[PBEsol] Sr2Mg2SiGe [Pmc21] (remark: doubtful): refractive index at 589 nm = 4.021